DFT results

Cu6Au5Zn [Immm]; DFT (r2SCAN); plasma energy ħω_p: 7.80 eV; root-mean-square Fermi velocity: 10.9 ×10⁵ m/s; ρ0 × λ: 9.06 ×10⁻¹⁶ Ω m²; plasma frequency along the direction where it is lowest: 7.50 eV; ωp,max: 8.12 eV; electrical resistivity times electron mean free path (ρ·λ) for transport along the best axis: 8.45 ×10⁻¹⁶ Ω m²
YAg3Zn2 [P6_3/mmc, hexagonal]; DFT (r2SCAN); plasma energy ħω_p: 5.69 eV; root-mean-square Fermi velocity: 7.34 ×10⁵ m/s; ρ0 × λ: 11.7 ×10⁻¹⁶ Ω m²; plasma frequency along the direction where it is lowest: 5.64 eV; ωp,max: 5.79 eV; electrical resistivity times electron mean free path (ρ·λ) for transport along the best axis: 11.3 ×10⁻¹⁶ Ω m²
Sc3TiFe8 [R3m, rhombohedral]; DFT (r2SCAN); plasma energy ħω_p: 3.23 eV; root-mean-square Fermi velocity: 4.80 ×10⁵ m/s; ρ0 × λ: 24.3 ×10⁻¹⁶ Ω m²; plasma frequency along the direction where it is lowest: 3.07 eV; ωp,max: 3.31 eV; electrical resistivity times electron mean free path (ρ·λ) for transport along the best axis: 23.7 ×10⁻¹⁶ Ω m²
Sc2Mg2Cu2AgZn [P-4m2, tetragonal]; DFT (r2SCAN); plasma energy ħω_p: 4.92 eV; root-mean-square Fermi velocity: 5.20 ×10⁵ m/s; ρ0 × λ: 11.5 ×10⁻¹⁶ Ω m²; plasma frequency along the direction where it is lowest: 4.89 eV; ωp,max: 4.93 eV; electrical resistivity times electron mean free path (ρ·λ) for transport along the best axis: 11.3 ×10⁻¹⁶ Ω m²